DFT results

| Compound | Symmetry | System | Functional | Remark | Mean lateral strain ε_lat [%] |
|---|---|---|---|---|---|
| β-V2N | P-31m | -0.5% uniaxial strain along [11-20] | GGA-PBEsol | - | 0.143 |
| MgCo7O8 | P3m1, #156 | under uniaxial strain of +0.75% in the [0001] direction | GGA-PBE | not the ground state | -0.249 |
| In5AlP6 | P-4m2, #115 | under uniaxial strain of +1.2% in the [001] direction | GGA-PBE | - | -0.416 |
| TiNbN2 | P4/mmm, #123 | under uniaxial strain of -1.6% in the [001] direction | GGA-PBEsol | - | 0.277 |
| K2NiF4-type Ba2ZrO4 | - | under uniaxial strain of -1.5% in the [110] direction | GGA-PBE | - | 0.426 |
| NbRuB | P-62m, #189 | under uniaxial strain of -3% in the [11-20] direction | GGA-PBE | - | 1.041 |
| SrNbO3 | P4/mbm, #127 | under uniaxial strain of +1.6% in the [001] direction | DFT-LDA | - | -0.545 |
| ordered Cd0.5Zn0.5O | P3m1, #156 | under uniaxial strain of -0.75% in the [0001] direction | GGA-PBEsol | - | 0.322 |
| Sc5Al2N7 | R-3m, #166 | under uniaxial strain of +1% in the [0001] direction | GGA-PBE | - | -0.156 |
| Li5In4 | P-3m1, #164 | under uniaxial strain of +1.6% in the [11-20] direction | r²SCAN | - | -0.300 |
| ordered AlP0.25As0.375Sb0.375 | P3m1, #156 | under uniaxial strain of -2.4% in the [0001] direction | r²SCAN | - | 0.493 |
| ordered MoS1.5Te0.5 | P3m1, #156 | under uniaxial strain of +0.75% in the [0001] direction | PBE+D3(BJ) | - | -0.035 |
| zirconium orthosilicate (ZrSiO4) | I41/amd, #141 | under uniaxial strain of +0.75% in the [001] direction | GGA-PBEsol | - | -0.236 |
| ordered Mg0.4Zn0.6O | I-4m2, #119 | under uniaxial strain of +0.75% in the [001] direction | GGA-PBEsol | - | -0.320 |
| ZrO2 | P42/nmc | +1% uniaxial strain along [110] | GGA-PBE | - | -0.198 |
| ZrNbCN | R3m, #160 | under uniaxial strain of +1% in the [11-20] direction | GGA-PBEsol | - | -0.256 |
| Zn5Ga | P-6m2, #187 | under uniaxial strain of -3% in the [1-100] direction | GGA-PBEsol | - | 1.498 |
| Gd2O2Se | P-3m1 | -2.4% uniaxial strain along [0001] | GGA-PBE | - | 0.689 |
| ordered Ge0.75Si0.25 | P-6m2, #187 | under uniaxial strain of -3% in the [0001] direction | r²SCAN | - | 0.435 |
| ordered BaZr0.5Ti0.5O3 | P4/mmm, #123 | under uniaxial strain of -1% in the [001] direction | GGA-PBEsol | - | 0.230 |
| tungsten disulphide (WS2) | P21/c, #14 | under uniaxial strain of -3% in the [001] direction | GGA-PBEsol | - | 0.405 |
| ordered W0.5Mo0.5Te2 | P-3m1, #164 | under uniaxial strain of +2% in the [0001] direction | rev-vdW-DF2 | - | -0.126 |
| ScSnSe2I | I-4m2 | +2% uniaxial strain along [001] | GGA-PBE | - | -0.581 |
| Sr2TiNbO6 | P4/mmm | +2.4% uniaxial strain along [001] | GGA-PBEsol | - | -0.473 |